Computed values

With r2SCAN+U+rVV10, we obtain for TlSrMnCl6 (P-3) an electron band mass of 2.60 m0.
With r2SCAN+rVV10, we obtain for triclinic C14H10F3NO (No. 2) an electron band mass of 6.00 m0.